At the HSE12 level, SrCaBi2O6 [R3] (remark: doubtful: it includes the strain energy of another functional's geometry) shows an energy of mixing from SrBiO3 and CaBiO3 in the R-3 structure of 3.978 meV/atom.